a 3-atom Mg cluster on TiN(111), with a full layer of F in the places of the next N, lowest form found, unreacted with the surface / RPBE (remark: the same calculation in r2SCAN+rVV10 missed its lab check; an idealized termination) / energy released per atom when isolated adatoms aggregate into the cluster (positive if exothermic) 0.30 eV / energy to remove one atom from the cluster as an isolated adatom 0.52 eV / formation energy per atom with respect to bulk metal 1.01 eV / Eb/n relative to isolated gas-phase atoms (positive = bound) 0.33 eV
4H-silicon carbide, O–Sc defect pair (O_{i}–Sc_{Si}), 4H polytype, charge -1, on the Si site with 4 C at 1.88 to 1.89 Å and the C site with 4 Si at 1.89 Å, atom: C with 1 O at 1.41 Å, 2 Si at 1.79 Å and 1 Sc at 2.16 Å, 1.4 Å from the defect / r2SCAN ΔSCF (remark: such values missed their lab check) / C 1s XPS chemical shift vs. the equivalent site in the defect-free crystal -0.21 eV / C 1s core-level binding energy shift relative to the average over C sites in the perfect crystal -0.19 eV / C 1s initial-state CLS vs. the equivalent site in defect-free bulk -0.33 eV / final-state contribution to the C 1s core-level shift relative to the same site in the perfect crystal 0.12 eV
Aurivillius-phase strontium bismuth tantalate (space group Cmc2_1), Gd on the Sr site (GdSr), chemical potentials referenced to the elemental phases / HSE06 hybrid DFT (remark: the guest's 4f shell is frozen; not checked against measurements) / defect formation enthalpy with the Fermi energy at midgap -2.21 eV / defect charge state q (EF at midgap) 1 e / charge-state +1 formation energy (EF at the VB maximum) -4.09 eV
α-cristobalite SiO2(101) surface with 4.9 single silanol groups per nm², band of the torsion of OH bonded to Si (mixed with the bend of MoH bonded to two N and O; the highest in wavenumber of 3 such; one mode per cell) at the reacting site after the step O-Mo(NMe2)3* → O-MoH(NMe2)2* + MeN=CH2 (earlier: Mo(NMe2)4 binds at O-H and loses NMe2 as HNMe2), 1.6 nm² supercell / rev-vdW-DF2 (remark: such values missed their lab check in r2SCAN+rVV10; the product may have lower forms) / harmonic frequency 623 cm^-1
aluminum nitride, vacancy–Si defect pair (VAl–SiAl), spin-polarized, total moment 2 μB at charge state +2 and 3 μB at charge state +1, not the lowest-energy structure but a metastable one at charge state +2 / DD-r2SCAN (remark: may be a broken-symmetry spin state; the spin is unsure; the pair isn't bound at some charges; the carrier changes its orbital on the way; such barriers missed their lab check, and real ones can be far lower) / classical h⁺ capture barrier (CCD curve crossing, q_initial = +1) 0.00 eV / Marcus barrier height for hole trapping at the defect with charge +1 0.00 eV
bixbyite In2O3 (space group Ia-3), Co on In's site, on the In site with 6 O neighbours at a mean 2.18 Å, net spin 3 μB at charge +1 and 4 μB at charge 0, in a metastable form at charge +1 / r2SCAN meta-GGA (remark: the spin is unsure; a lower electronic state was found; this method missed its lab check) / (+/0) charge transition level above the VBM 0.59 eV / donor ionization energy (+/0) 1.08 eV
vitreous GeSe2, reaction Se-Se + HBr → Se-Br + H-Se of one molecule with one Se-Se bond, averaged over 3 representative bonds / PBE0-D3(BJ) on r2SCAN+rVV10 geometries (remark: the same calculation in r2SCAN+rVV10 missed its lab check on reaction energies; a learned potential made the glass; many such bonds gave no path; at some sites the attacked bond doesn't fully break; at some sites it includes a lasting rearrangement of the glass) / ΔrE relative to the infinitely separated molecule and glass, negative if exoergic 0.24 eV
vitreous TiO2, reaction Ti-O + CH3OH → Ti-OCH3 + H-O of one molecule with one Ti-O bond, single typical site: bond length 1.97 Å, Ti under attack with 6 O neighbors, departing O with 3 Ti neighbors and angles to the bond of 102° and 145° / r2SCAN+rVV10 (remark: barely checked against measurements; a learned potential made the glass; other bonds change too; probably about 0.2 eV too low, to judge by coupled cluster on molecules; the search is unsure in glasses with a metal; the attacked bond doesn't fully break) / transition-state energy relative to the gas-phase molecule and pristine glass 3.31 eV
OH adsorbate on the RhAl(110) slab with mixed Al–Rh termination and a pre-existing adlayer of 3.0 AlCl units per nm², 1.01 nm² surface supercell / r2SCAN+rVV10//rev-vdW-DF2 (remark: the same calculation in rev-vdW-DF2 missed its lab check on clean surfaces; the search may have missed a lower arrangement of the layer) / formation energy referenced to gas-phase H2O and H2 -0.86 eV / change in adsorbate binding energy from the clean surface (positive = weakened, negative = strengthened) -0.10 eV
rutile GeO2 (space group P42/mnm), Pd on Ge's site, charge -1, spin 1/2, about C2h symmetry, nucleus: Ge with 6 O at 1.80 to 1.92 Å, 3.47 Å from the atom with the most spin, mean of 4 alike / PBEsol on HSE06 geometries / CQ(⁷³Ge) 33.2 MHz / site spin magnetisation (Voronoi-cell integration) 0.005 electrons
hafnium oxide (space group Pca2_1), Ti–Si defect pair (TiHf–SiHf), ground-state configuration in each charge state / r2SCAN meta-GGA (remark: the supercell may bias an open shell's anisotropy; not checked against measurements) / lowest principal value of the force dipole tensor at defect charge q = -1, Fermi level at the top of the valence band (positive when it dilates the crystal) -14.9 eV / middle eigenvalue of the elastic dipole tensor, charge state -1, EF at the valence band maximum (positive for lattice expansion) -9.8 eV / elastic dipole tensor, max. principal value (q = -1, EF at VBM, > 0 for expansion) 5.1 eV
Ta(110) + 13.0 O/nm² (adsorbed on the bare surface), surface unit cell of 0.92 nm² / r2SCAN+rVV10 / number of cleaved back bonds in the supercell 0
amorphous oxide of In and Zn in the atomic ratio 1:1, O atom (neighbours Zn at 2.03 Å (which has 4 O), In at 2.18 Å (4 O), In at 2.42 Å (5 O), In at 2.42 Å (6 O); 2.07 Å from the defect) at an O vacancy (charge +2; the missing O was bonded to 1 In and 2 Zn; nearest metals Zn at 2.0 Å, Zn at 2.1 Å, In at 2.2 Å, Zn at 3.4 Å and Zn at 3.6 Å) / r2SCAN with half a core hole (remark: such values missed their lab check; a learned potential made the glass) / O K-edge absorption onset shift relative to the same atom without the defect -1.11 eV / O K-edge XAS centroid shift vs. the same atom in the defect-free structure -0.91 eV
Ta/Pd(100) (single adatom) / transition-state theory on r2SCAN+rVV10 with PBEsol's prefactor (remark: this method missed its lab check on barriers; the adatom is metastable, as it's lower once it enters or rearranges the surface; the slab's magnetism may be an artefact; the prefactor is assumed, and may be tenfold off) / exchange rate per path with a surface atom at 25 °C 4.2e+09 s⁻¹ / exchange rate per path with a surface atom at 100 °C 1.6e+10 s⁻¹ / exchange rate per path with a surface atom at 250 °C 7.2e+10 s⁻¹
indium phosphide (space group F-43m), periodically ordered alloy containing 1 C_In per 8 In lattice sites, charge-neutral In7CP8 cell with R3m symmetry, under [111] uniaxial tensile stress, remaining stresses zero / r2SCAN meta-GGA (remark: the cell distorts with no load, and only one orientation of that was followed) / volume change at 15% tensile strain 10.4 % / volume change at 16.7% tensile strain 12.2 % / volume change at 17.5% tensile strain 13.2 % / volume change at 18.1% tensile strain 13.8 %
titanium diboride (space group P6/mmm), Ge on the Ti site (GeTi), chemical-potential range limited by precipitation of the pure elements or by vacancies forming spontaneously, without other compounds as competing phases / RPBE on r2SCAN geometries (remark: not checked against measurements; may not be converged with the cell's size) / Ge impurity formation energy in the Ti-rich limit, referenced to bulk Ge 6.90 eV / Ge impurity formation energy in the B-rich limit, referenced to bulk Ge 3.80 eV
NH2- and NH-covered beta-phase Si3N4(0001) (6.0 and 6.0 per nm², respectively), N atom (in Cl4H3N2Si2; bonded to H, N and Si; accepting an H bond from N) of the adsorbed product of the step N-Si(SiCl3)Cl2* + N2H4 → N-Si(SiCl3)Cl(NHNH2)* + HCl (earlier: Si2Cl6 binds at N-H and loses Cl as HCl; SiCl3 = trichlorosilyl), coverage 0.67 × 10¹⁴ cm⁻² / HSE06 ΔSCF on r2SCAN+rVV10 geometries (remark: its lab check passed, but had no case like this; the product may have lower forms) / EB(N 1s) (adsorbate-free surface E_vac = 0, calibrated to one experimental line) 403.83 eV / binding energy offset of the nitrogen 1s photoemission peak from the substrate's own peak 3.39 eV
uncoated rutile-phase SnO2(110), ordered monolayer of the phosphonic acid C8H19O3P (R-PO(OH)2 → RPO3H* + H*, R = octyl, H* on a surface anion), 4.66 × 10¹⁴ molecules/cm², 2 per cell / r2SCAN+rVV10 on rev-vdW-DF2 geometries (remark: this kind of calculation missed its lab check; sensitive to the slab's thickness; such changes were mostly too negative; not every molecule is bonded to the surface; a proton has passed between the heads, so the equation gives their average form) / WF shift vs. uncoated substrate (flat-band vacuum-level step) -1.63 eV
HfO2 on Si(110) with an interfacial SiO2 layer, O atom (bonded to 3 Hf at 2.01 to 2.15 Å; 1.7 Å from the defect's centre; 0.8 Å into the amorphous HfO2 from the SiO2/HfO2 interface nearest the channel's upper face) at an O vacancy (charge +2; 0.6 Å into the amorphous SiO2 from the SiO2/HfO2 interface nearest the channel's upper face) in a stack / PBEsol ΔSCF on HSE06 geometries (remark: atoms' shifts narrowly missed their lab check; one small model of the interface; includes a wider rearrangement of the stack; a final state kept from drawing electrons into an empty level) / defect-induced shift in the O 1s binding energy of the same atom 0.90 eV / O 1s ΔBE, initial-state part (with defect minus without, same atom) 0.92 eV / O 1s ΔBE, final-state part (with defect minus without, same atom) -0.02 eV
the aqueous cleavage of the Si-N bond of Si(SiH3)(NH2)2-NHSiH3 (a cluster model of silicon-rich nitride) by HF with H3O⁺, 3 further explicit waters, etchant at 1 mol/L, its parts already together, associative path / PBE0-D3(BJ)/SMD//B3LYP-D4 (remark: this method missed its lab check; the change with temperature is unreliable; probably overstates the barrier, as another protonated group would leave first; ωB97M-V's Si-N barriers are far below those from measured etch rates) / log10 of the Eyring rate constant per bond (s⁻¹) at 80 °C and 1 M preassociated etchant 6.6
H-terminated Si(100)-(2×1) with one H per dimer atom, reaction Si-H* + Ge(OEt)4 → Si-Ge(OEt)3* + EtOH (ligand exchange on a hydrogen-ended surface), 1.18 nm² surface cell / rev-vdW-DF2//r2SCAN+rVV10 (remark: not checked against measurements) / energy of adsorption of the unreacted species (exothermic taken as negative) -0.60 eV / overall reaction energy ΔE (isolated reactants → isolated products) -0.49 eV / reaction energy from separated reactants to separated products at the most favorable site found -0.64 eV / reaction energy ΔEr before product desorption, referenced to the separated reactants -1.07 eV / desorption energy E_des of the gaseous product 0.58 eV
Ga on Hf's site near the interface of amorphous HfO2 on amorphous InGaZn4O7, 1.0 Å into the amorphous HfO2 from interface 1, at a site bonded to 7 O, Fermi level at the VBM of amorphous InGaZn4O7, against α-Ga and hcp Hf / HISS (remark: one site in one model; a hybrid's energy for a metal is a doubtful reference; not checked against measurements) / defect formation energy in charge state 0 8.25 eV / defect formation energy in charge state -1 9.17 eV
amorphous oxide of Ga and Zn in the atomic ratio 5:1, Ga atom (neighbours O at 1.81, 1.83 and 1.83 Å; H at 1.62 Å; nearest metal Ga at 2.93 Å; 1.62 Å from the defect) at an O vacancy holding one H (charge +1; as H on metal; the missing O was bonded to 3 Ga; nearest metals Ga at 1.6 Å, Ga at 1.9 Å, Ga at 2.3 Å, Ga at 3.2 Å and Ga at 3.6 Å) / HSE06 on r2SCAN geometries (remark: such values missed their lab check; a learned potential made the glass; includes a lasting rearrangement of the glass) / ⁷¹Ga quadrupolar coupling constant C_Q -16.4 MHz / ηQ 0.85
clean hexagonal La2O3(0001), C atom (bonded to 3 H and N; one of 6 alike) of intact adsorbed HfCp(NMe2)3, coverage 0.83 × 10¹⁴ cm⁻² / HSE06 ΔSCF on r2SCAN+rVV10 geometries (remark: not checked against measurements; a little less sure, as it converged slowly) / carbon 1s binding energy relative to that of C bonded to 3 H and one N in cyclopentadienyl tris(dimethylamino)hafnium vapour -0.55 eV